Crystal, Symmetry, Method, Result
In2GaAl3P3As3, Cm, PBEsol, mean distance from Ga to its 4 nearest neighbours 2.393 Å; mean distance from In to its 4 nearest neighbours 2.556 Å
In₃GaAl₄P₆As₂, "Pm, no. 6", PBEsol, mean distance from Ga to its 4 nearest neighbours 2.390 Å; mean distance from In to its 4 nearest neighbours 2.530 Å
In₂AlGaP₄, "Cm, no. 8", PBEsol, mean distance from Ga to its 4 nearest neighbours 2.383 Å; mean distance from Al to its 4 nearest neighbours 2.396 Å
In₃Ga₂AlP₆, "Pm, no. 6", PBE, mean distance from Ga to its 4 nearest neighbours 2.414 Å; mean distance from In to its 4 nearest neighbours 2.554 Å
monoclinic AlGaO₃, -, PBEsol, mean distance from Ga to its 4 nearest neighbours 1.967 Å; mean distance from Al to its 4 nearest neighbours 1.777 Å
In₈AlGaSb₁₀, "Cm, no. 8", r2SCAN, mean distance from Ga to its 4 nearest neighbours 2.691 Å; mean distance from Al to its 4 nearest neighbours 2.702 Å
Sc₃Ga₂AlN₆, "Cm, no. 8", PBEsol, mean distance from Ga to its 4 nearest neighbours 1.971 Å